DFT results

We ran r2SCAN meta-GGA on TaTi2Mo3Al2 in C2, monoclinic and found that its average distance from the Ti site to its 14 nearest neighbors is 2.930 Å.
When TiAg2In in P2/m, monoclinic is calculated with DFT (PBEsol), the average distance from the Ti site to its 14 nearest neighbors is 3.019 Å.